Q: What does DFT-r2SCAN give for ZrTiCr2Ge2(10-12) in #189?
A: The work function Φ is 3.50 eV.

Q: What does r²SCAN+rVV10 give for RhNbF8 in #2?
A: The enthalpy of formation is -2.71 eV atom⁻¹.

Q: What does DFT-HSE06 give for MgB6H5 in #74?
A: The theoretical direct gap E_g^dir is 3.96 eV.

Q: What does DFT-r2SCAN give for Mo2Fe2GeSi in #26?
A: The bulk modulus K is 197 GPa.

Q: What does DFT-r2SCAN give for half-Heusler TiRhSb?
A: The modulus of rigidity (G) is 62 GPa and the tensile modulus is 164 GPa.

Q: What does r²SCAN+rVV10 give for CsPb2BSe4 in #146?
A: The density is 5.69 g cm⁻³, the signed distance to the hull of all other phases (positive above) is 129 meV per atom and the atomization energy per atom is 3.61 eV atom⁻¹.

Task: estimate the DFT-r2SCAN result for Mg2RuO4 in #91.
Answer: modulus of rigidity (G) 67 GPa and tensile modulus 177 GPa

Q: What does DFT-r2SCAN give for TiRu2 in #194?
A: The magnetic moment is 0.00 μB/atom.

Q: What does r²SCAN+rVV10 give for Bi2GaSnTe6 in #8?
A: The cell volume per atom is 34.0 Å³/atom.

Task: estimate the DFT-r2SCAN result for the (1-10) surface of Li5Nb6O18 in P1 (remark: may be polar).
Answer: specific surface energy 0.92 J/m2

Q: What does DFT-PBEsol give for Ca4MgCo in #216?
A: The cell volume per atom is 28.8 Å³/atom.

Task: estimate the GW (G₀W₀@r²SCAN) result for CsScS2 in #15.
Answer: theoretical energy gap 4.72 eV

Task: estimate the DFT-r2SCAN result for Sc2MoO5 in #84.
Answer: cell volume per atom 11.6 Å³/atom

Q: What does r²SCAN+rVV10 give for Th2HfZr3Se6S6 in P-1?
A: The enthalpy of formation is -1.76 eV atom⁻¹.

Q: What does DFT-r2SCAN give for LaLuMg2 in #225?
A: The enthalpy of formation is -0.08 eV atom⁻¹.

Q: What does DFT-r2SCAN give for Ta2Au2Ge in P4/m?
A: The density is 15.85 g cm⁻³, the signed distance to the hull of all other phases (positive above) is 73 meV per atom, the atomization energy per atom is 5.50 eV atom⁻¹ and the density of states at the Fermi energy is 0.49 per eV per atom.